Calculated properties

DFT-PBEsol gives Cu<sub>Co</sub> in tetragonal CoPtAl<sub>2</sub> [P4/mmm, No. 123] (site fraction 1/8) a density of states within about 0.4 eV of the Fermi level of 0.442 states/eV per atom, a spin polarisation near the Fermi level of -3.26 %, a net spin moment of the cell of 4.098 μB and a largest spin moment on one atom of 0.753 μB.
DFT-PBE predicts that neutral Hf<sub>Ga</sub> in hexagonal Hf<sub>5</sub>Ga<sub>3</sub> [P6<sub>3</sub>/mcm, No. 193] (32-site supercell, μ_Ga at the Ga-rich limit) has a formation energy of 3.00 eV.